DFT results

| formula | space group | system | functional | result |
|---|---|---|---|---|
| Sc6PAs5 | No. 12 | - | HSE06 | density of states within about 0.4 eV of the Fermi energy 0.084 states/eV per atom |
| Ti5Cr2C2N5 | No. 160 | lead dopant on a titanium site (site 3 of 5), doped with 6.67% lead | PBEsol | density of states within about 0.4 eV of the Fermi energy 0.456 states/eV per atom; degree of spin polarisation around EF 14.69 %; total magnetization of the cell 11.35 μ_B; maximum site-projected spin moment 1.852 μ_B |
| BaPdAg2In4 | No. 166 | iron dopant on a palladium site, 1 in every 4 substituted | r²SCAN | density of states within about 0.4 eV of the Fermi energy 0.392 states/eV per atom; degree of spin polarisation around EF -1.53 %; maximum site-projected spin moment 2.736 μ_B |
| HfWSi | No. 62 | lithium dopant on a tungsten site, 1 in every 8 substituted | PBEsol | density of states within about 0.4 eV of the Fermi energy 0.368 states/eV per atom |
| Sr5Pd2Sn | No. 69 | lead dopant on a tin site, 1 in every 4 substituted | WC | density of states within about 0.4 eV of the Fermi energy 0.531 states/eV per atom |
| Nb2W2S5Te3 | Cm | - | LDA | density of states within about 0.4 eV of the Fermi energy 0.462 states/eV per atom |
| Cr7Se8 | C2/m | neutral N interstitial, 30-atom cell | PBEsol | density of states within about 0.4 eV of the Fermi energy 0.572 states/eV per atom; degree of spin polarisation around EF 6.05 %; total magnetization of the cell 7.701 μ_B; maximum site-projected spin moment 3.075 μ_B |
| Ca3LaSn12 | No. 123 | neutral nitrogen interstitial, periodic cell with 32 atoms | r2SCAN+rVV10 | density of states within about 0.4 eV of the Fermi energy 0.417 states/eV per atom |